First-principles data

compound; space group; system; theory; remark; net p spin on the atom (in its PAW sphere) [electrons]
θ-alumina; C2/m; point defect V_Al, charge +2, spin 3/2, on the Al site with 4 O at a mean 1.77 Å, about C1 symmetry, nucleus: O with 3 Al at 1.76 to 1.84 Å, 7.68 Å from the atom with the most spin; HSE06 hybrid DFT; "a lower, rearranged state exists; the state is in doubt; the ground state is unsure"; 0.023
α-quartz silica; -; C_O-C_O associate, charge -1, spin 1/2, about C1 symmetry, nucleus: O with 2 Si at 1.59 to 1.63 Å, 3.66 Å from the atom with the most spin; HSE06 hybrid DFT; -; 0.007
monoclinic hafnium oxide; P21/c; Sn_Hf-H_i associate, charge 0, spin 1/2, about C1 symmetry, nucleus: O with 3 Hf at 2.12 to 2.22 Å and 1 Sn at 2.34 Å, 2.34 Å from the atom with the most spin; HSE06 hybrid DFT; this charge is never the stable one; 0.039
InGaZnO4; P2/m; N on O's site next to a vacancy of O, Ga and Zn ordered in rows, charge 0, spin 1/2, on the O site with 2 Ga and 2 Zn at a mean 1.99 Å and the O site with 2 Ga and 2 Zn at a mean 2.03 Å, about C1 symmetry, nucleus: O with 2 Ga at 1.88 to 2.07 Å and 2 Zn at 2.02 to 2.04 Å, 2.07 Å from the atom with the most spin; HSE06 hybrid DFT; this charge is never the stable one; 0.044
β-silicon nitride; P63/m; point defect Sn_Si, charge -1, spin 1/2, about Cs symmetry, nucleus: N with 2 Si at 1.68 Å and 1 Sn at 2.03 Å, 2.03 Å from the atom with the most spin; HSE06 hybrid DFT; this charge is never the stable one; 0.108
monoclinic zirconia; -; point defect Sb_Zr, charge 0, spin 1/2, about C1 symmetry, nucleus: O with 1 Sb at 2.04 Å and 2 Zr at 2.09 to 2.17 Å, 2.04 Å from the atom with the most spin; HSE06 hybrid DFT; this charge is never the stable one; 0.073
wurtzite zinc oxide; P63mc; V_O-V_O associate, charge +1, spin 1/2, about C1 symmetry, nucleus: O with 4 Zn at 1.95 to 1.99 Å, 1.95 Å from the atom with the most spin; HSE06 hybrid DFT; this charge is never the stable one; 0.018
wurtzite gallium nitride; -; V_Ga-F_i associate, charge -1, spin 1/2, about C1 symmetry, nucleus: N with 4 Ga at 1.94 to 1.96 Å, 2.93 Å from the atom with the most spin; HSE06 hybrid DFT; -; 0.024
beta-gallium oxide; C2/m; F_O-V_Ga associate, charge +1, spin 3/2, on the Ga site with 4 O at a mean 1.84 Å and the O site with 3 Ga at a mean 1.91 Å, about Cs symmetry, nucleus: O with 3 Ga at 2.01 to 2.06 Å, 3.03 Å from the atom with the most spin; HSE06 hybrid DFT; the ground state is unsure; 0.698
rutile titanium dioxide; -; point defect Cu_Ti, charge 0, spin 3/2, about C1 symmetry, nucleus: O with 3 Ti at 1.93 to 2.03 Å, 4.58 Å from the atom with the most spin, mean of 2 alike; HSE06 hybrid DFT; a lower, rearranged state exists; 0.019
sinoite (disilicon dinitride oxide); -; V_N-V_Si associate, charge 0, spin 1/2, about C1 symmetry, nucleus: O with 2 Si at 1.66 Å, 3.0 Å from the atom with the most spin; HSE06 hybrid DFT; -; 0.007